RbNa2Te4 [C2/c] by r²SCAN+rVV10 -> shortest Te–Te bond length 3.00 Å, first-neighbor distance r(Na–Te) 3.19 Å, first-neighbor distance r(Rb–Te) 3.69 Å